| Formula | Space group | System | Method | Remark | Result |
|---|---|---|---|---|---|
| Be3MgCd2Se6 | C2, no. 5 | - | DFT (r2SCAN) | - | hole mass (harmonic mean over directions) 0.395 m_e; highest zone-centre vibration of the computed cell 493.8 cm⁻¹; energy of mixing from BeMgSe2 and BeCdSe2 in the P-4m2 structure -0.570 meV/atom |
| In4PAsSb2 | R3m, no. 160 | at 0.5 GPa | DFT-LDA | - | volume 29.6 Å³ per atom |
| W3MoSe2Te6 | P3m1, no. 156 | +2.4% uniaxial strain along [1-100], other dimensions held | TASK | doubtful: the gap is so narrow that the bands may be crossed or inverted | theoretical smallest direct gap 0.123 eV |
| ordered InTe0.5S0.5 | Pmn21, no. 31 | +1.2% uniaxial strain along [001] | PET-OMAD-S (machine-learned potential) | - | mean lattice thermal conductivity at 300 K 1.649 W/(m K); mean lattice thermal conductivity at 300 K with a single isotope of each element 1.655 W/(m K) |
| W3Rh | Immm, no. 71 | - | PET-OMat-S (machine-learned potential) | - | formation energy 0.14 eV per atom |
| TiPt3S6Se2 | P3m1, no. 156 | - | r2SCAN+D3(BJ) | - | formation energy -0.75 eV per atom |
| SrSnTe2 | R-3m, no. 166 | - | HLE17 | - | hole mass (harmonic mean over directions) 0.411 m_e |
| HfTa2Pt2S10 | C2/m, no. 12 | - | rVV10 | - | volume 20.6 Å³ per atom |
| In4Ge2TeS | I-4, no. 82 | - | HISS+SOC | - | hole mass (harmonic mean over directions) 0.121 m_e; energy of mixing from In2GeTe and In2GeS in the I-42d structure 18.57 meV/atom |
| YMgLa2 | Fm-3m | - | r2SCAN+SOC | - | volume 33.3 Å³ per atom |
| Ti2N | P63/mmc | - | PBEsol+DMFT | - | largest lasting moment of a d shell in the paramagnet 0.191 μB; largest instantaneous moment of a d shell 1.554 μB; mass enhancement of the quasiparticles 1.262 |
| V2Ni | Fmmm, no. 69 | -1% biaxial strain in the (010) plane | DFT (PBEsol) | - | density of states within about 0.2 eV of the Fermi level 0.984 states/eV per atom; mean Fermi velocity 3.400 10⁵ m/s; energy relative to the unstrained cell 2.301 meV/atom; mean in-plane stress, positive in tension -3.237 GPa |